{"formula": "4H-carborundum", "sg": "P6₃mc, #186", "case": "substitutional Be impurity at the Si site paired with a substitutional P impurity at the C site, 4H polytype, charge 0, spin 1/2, on the hexagonal site of Si and the quasi-cubic site of C, about C1 symmetry, nucleus: C with 1 Be at 1.81 Å and 3 Si at 1.85 to 1.86 Å, 3.0 Å from the atom with the most spin", "xc": "r2SCAN on HSE06 geometries", "atomic spin population (Voronoi partitioning) [electrons]": 0.057}
{"formula": "wurtzite gallium mononitride", "sg": "P6₃mc, #186", "case": "substitutional In impurity at the Ga site paired with a substitutional Mn impurity at the Ga site, charge +2, spin 1, about C1 symmetry, nucleus: Mn with 4 N at 1.78 to 1.82 Å, part of the defect and with the most spin", "xc": "r2SCAN on HSE06 geometries", "atomic spin population (Voronoi partitioning) [electrons]": 1.969}
{"formula": "zinc-blende gallium monophosphide", "sg": "F-43m, #216", "case": "substitutional Si impurity at the Ga site paired with the P vacancy, charge -1, spin 1/2, about C1 symmetry, nucleus: P with 4 Ga at 2.35 to 2.40 Å, 2.4 Å from the atom with the most spin, mean of 2 alike", "xc": "r2SCAN on HSE06 geometries", "remark": "a lower, rearranged state exists", "atomic spin population (Voronoi partitioning) [electrons]": 0.043}
{"formula": "ordered Hf₀.₅Zr₀.₅O₂", "sg": "Pc, #7", "case": "substitutional Ga impurity at the Hf site paired with a substitutional Ta impurity at the Hf site, polar orthorhombic phase, Hf and Zr in alternate (001) planes, charge -1, spin 1/2, about C1 symmetry, nucleus: Hf with 7 O at 2.04 to 2.26 Å, 3.77 Å from the atom with the most spin", "xc": "r2SCAN on HSE06 geometries", "atomic spin population (Voronoi partitioning) [electrons]": 0.006}
{"formula": "polar orthorhombic hafnium(IV) oxide", "sg": "Pca2₁, #29", "case": "substitutional Ta impurity at the Hf site paired with interstitial H, charge -1, spin 1/2, about C1 symmetry, nucleus: Hf with 7 O at 2.06 to 2.25 Å, 3.67 Å from the atom with the most spin", "xc": "PBEsol on HSE06 geometries", "remark": "the electron may be partly the host's own", "atomic spin population (Voronoi partitioning) [electrons]": 0.004}
{"formula": "hafnon (hafnium(IV) silicate)", "case": "substitutional P impurity at the Si site paired with a substitutional Ti impurity at the Hf site, charge 0, spin 1/2, about C2v symmetry, nucleus: Ti with 8 O at 2.08 to 2.63 Å, part of the defect and with the most spin", "xc": "r2SCAN on HSE06 geometries", "atomic spin population (Voronoi partitioning) [electrons]": 0.921}
{"formula": "zinc-blende indium monophosphide", "sg": "F-43m, #216", "case": "substitutional Na impurity at the In site, charge -1, spin 1/2, about C3v symmetry, nucleus: P with 3 In at 2.55 to 2.56 Å and 1 Na at 2.79 Å, with the most spin", "xc": "r2SCAN on HSE06 geometries", "atomic spin population (Voronoi partitioning) [electrons]": 0.578}
{"formula": "β-trisilicon tetranitride", "sg": "P6₃/m, #176", "case": "substitutional C impurity at the Si site paired with a substitutional Ti impurity at the Si site, charge -1, spin 1/2, about Cs symmetry, nucleus: Si with 4 N at 1.71 to 1.73 Å, 3.15 Å from the atom with the most spin", "xc": "DD-PBE0 on HSE06 geometries", "atomic spin population (Voronoi partitioning) [electrons]": 0.004}
{"formula": "zinc-blende SiGe", "sg": "F-43m", "case": "Y on Si's site, an ordered alloy, charge 0, spin 1/2, about Cs symmetry, nucleus: Si with 4 Ge at 2.37 to 2.42 Å, 2.37 Å from the atom with the most spin, mean of 2 alike", "xc": "r2SCAN on HSE06 geometries", "remark": "sensitive to the k-mesh", "atomic spin population (Voronoi partitioning) [electrons]": 0.015}
{"formula": "alpha-quartz silicon(IV) oxide", "case": "substitutional Ge impurity at the Si site paired with interstitial K, charge 0, spin 1/2, about C1 symmetry, nucleus: Si with 4 O at 1.60 to 1.65 Å, 3.3 Å from the atom with the most spin", "xc": "DFT-HSE06", "remark": "this charge is never the stable one", "atomic spin population (Voronoi partitioning) [electrons]": 0.004, "s-projected spin magnetization within the atom's PAW sphere [electrons]": 0.001, "l = 1 component of the spin population in the atom's PAW sphere [electrons]": 0.001, "d-orbital spin population in the atom's PAW sphere [electrons]": 0.001}
{"formula": "A-type lanthanum sesquioxide", "case": "substitutional F impurity at the O site paired with a substitutional Sr impurity at the La site, charge +1, spin 1/2, on the O site with 6 La at a mean 2.73 Å, about C1 symmetry, nucleus: F with 5 La at 2.79 to 2.83 Å, 1 Sr at 2.82 Å and 6 O at 3.05 to 3.18 Å, part of the defect, 3.98 Å from the atom with the most spin", "xc": "PBEsol on HSE06 geometries", "remark": "a lower, rearranged state exists", "atomic spin population (Voronoi partitioning) [electrons]": 0.000}
{"formula": "ZB gallium monoarsenide", "case": "antisite As on the Ga sublattice paired with interstitial H, charge 0, spin 1/2, about C3v symmetry, nucleus: Ga with 4 As at 2.44 to 2.45 Å, 2.45 Å from the atom with the most spin, mean of 6 alike", "xc": "DFT-HSE06", "remark": "this charge is never the stable one", "atomic spin population (Voronoi partitioning) [electrons]": 0.006, "s-projected spin magnetization within the atom's PAW sphere [electrons]": -0.001, "l = 1 component of the spin population in the atom's PAW sphere [electrons]": -0.002, "d-orbital spin population in the atom's PAW sphere [electrons]": 0.004}